LaMg2Ni8Y [No. 160] was studied in r2SCAN, where its mean atoms-in-molecules (AIM) basin volume for La equals 19.7 Å3, its mean atoms-in-molecules (AIM) basin volume for Y equals 14.3 Å3, its mean atoms-in-molecules (AIM) basin volume for Mg equals 6.1 Å3 and its mean atoms-in-molecules (AIM) basin volume for Ni equals 15.8 Å3. Within r2SCAN, CoNbRuZn [No. 216] is found to have a mean atoms-in-molecules (AIM) basin volume for Nb of 12.8 Å3, a mean atoms-in-molecules (AIM) basin volume for Co of 13.0 Å3, a mean atoms-in-molecules (AIM) basin volume for Ru of 17.5 Å3 and a mean atoms-in-molecules (AIM) basin volume for Zn of 11.5 Å3. Within r2SCAN, AlGaN2V4 [No. 187] is found to have a mean atoms-in-molecules (AIM) basin volume for V of 10.2 Å3, a mean atoms-in-molecules (AIM) basin volume for Ga of 17.3 Å3, a mean atoms-in-molecules (AIM) basin volume for Al of 15.7 Å3 and a mean atoms-in-molecules (AIM) basin volume for N of 9.6 Å3. Within r2SCAN+rVV10, C2H8ClNS [No. 14] is found to have a mean atoms-in-molecules (AIM) basin volume for C of 8.5 Å3, a mean atoms-in-molecules (AIM) basin volume for H of 5.1 Å3, a mean atoms-in-molecules (AIM) basin volume for N of 12.5 Å3, a mean atoms-in-molecules (AIM) basin volume for S of 26.5 Å3 and a mean atoms-in-molecules (AIM) basin volume for Cl of 33.5 Å3. C16H12O2S [No. 2] was studied in r2SCAN+rVV10, where its mean atoms-in-molecules (AIM) basin volume for C equals 11.0 Å3, its mean atoms-in-molecules (AIM) basin volume for H equals 6.4 Å3, its mean atoms-in-molecules (AIM) basin volume for O equals 18.1 Å3 and its mean atoms-in-molecules (AIM) basin volume for S equals 7.0 Å3. Within r2SCAN, AgSn2 [No. 139] is found to have a mean atoms-in-molecules (AIM) basin volume for Ag of 20.1 Å3 and a mean atoms-in-molecules (AIM) basin volume for Sn of 25.5 Å3. Within r2SCAN, Bi2MoO6 [I-42m] is found to have a mean atoms-in-molecules (AIM) basin volume for Bi of 18.9 Å3, a mean atoms-in-molecules (AIM) basin volume for Mo of 10.8 Å3 and a mean atoms-in-molecules (AIM) basin volume for O of 15.4 Å3. LiBi4Nb3O14 [C2/c] was studied in r2SCAN, where its mean atoms-in-molecules (AIM) basin volume for Li equals 3.4 Å3, its mean atoms-in-molecules (AIM) basin volume for Bi equals 18.1 Å3, its mean atoms-in-molecules (AIM) basin volume for Nb equals 9.1 Å3 and its mean atoms-in-molecules (AIM) basin volume for O equals 14.1 Å3. Within r2SCAN, NaAl2O2(PO4) [C2/c] is found to have a mean atoms-in-molecules (AIM) basin volume for Na of 8.7 Å3, a mean atoms-in-molecules (AIM) basin volume for Al of 3.4 Å3, a mean atoms-in-molecules (AIM) basin volume for P of 2.7 Å3 and a mean atoms-in-molecules (AIM) basin volume for O of 16.2 Å3. BaGeMgSe4 [No. 11] was studied in r2SCAN+rVV10, where its mean atoms-in-molecules (AIM) basin volume for Ba equals 27.8 Å3, its mean atoms-in-molecules (AIM) basin volume for Mg equals 7.1 Å3, its mean atoms-in-molecules (AIM) basin volume for Ge equals 14.5 Å3 and its mean atoms-in-molecules (AIM) basin volume for Se equals 35.7 Å3. LiBaAsF6 [P312] was studied in r2SCAN, where its mean atoms-in-molecules (AIM) basin volume for Li equals 3.0 Å3, its mean atoms-in-molecules (AIM) basin volume for Ba equals 26.3 Å3, its mean atoms-in-molecules (AIM) basin volume for As equals 11.0 Å3 and its mean atoms-in-molecules (AIM) basin volume for F equals 16.5 Å3. Within r2SCAN, Ga8MgZn6 [No. 148] is found to have a mean atoms-in-molecules (AIM) basin volume for Mg of 6.7 Å3, a mean atoms-in-molecules (AIM) basin volume for Zn of 17.4 Å3 and a mean atoms-in-molecules (AIM) basin volume for Ga of 19.8 Å3.